## Heusler InAu2Zr
HISS results
remark: doubtful
mean carrier speed at the Fermi energy: 9.536 10⁵ m/s

## Ti2Rh (space group I4/mmm)
PBEsol results
mean carrier speed at the Fermi energy: 4.055 10⁵ m/s

## InAu2Sb (space group Pmmm)
OFR2 results
mean carrier speed at the Fermi energy: 10.24 10⁵ m/s

## SrSbAs (space group P3m1)
r2SCAN+D3(BJ) results
remark: doubtful
mean carrier speed at the Fermi energy: 6.725 10⁵ m/s